Calculated properties

- Co2NiSi6 [P-3m1], shear strain of +1.8% between the [1-100] and [11-20] directions: PBE density of states within about 0.2 eV of the Fermi level 0.237 states/eV per atom, energy relative to the unstrained cell 0.939 meV/atom, shear stress 1.386 GPa